First-principles data

With LDA, we obtain for D022 niobium trialuminide (I4/mmm) ((110) biaxial strain, ε$_{∥}$ = +2%, ε$_{⊥}$ = 0) a density of states within about 0.2 eV of the Fermi level of 0.168 states/eV per atom, a mean Fermi velocity of 2.883 10⁵ m/s, an energy relative to the unstrained cell of 13.04 meV/atom and a mean in-plane stress, positive in tension of 6.600 GPa.